Simulation summary

butanal adsorbed on Mo(110), with half a layer of O in threefold hollows (2×1), coverage 0.89 × 10¹⁴ cm⁻², molecular state
functional: rev-vdW-DF2
shortest bond from adsorbate O to surface Mo: 2.06 Å